| Compound | System | Functional | Remark | log10 of the equilibrium fractional coverage by the intact molecule at 250 °C, ignoring reactions |
|---|---|---|---|---|
| methyl-functionalized amorphous SiO₂ representing SiOCH (Si-CH₃ density 2.8 nm⁻², OH density 1.4 nm⁻²) after the surface reaction O-H* + WF₆ → O-WF₅* + HF | H2 adsorbed, 1.45 nm² surface unit cell, gas-phase pressure of 10 Pa | transition-state theory on r2SCAN+rVV10 | not checked against measurements; one patch of a glass that a learned potential made; the slab may have a lower form | -7.3 |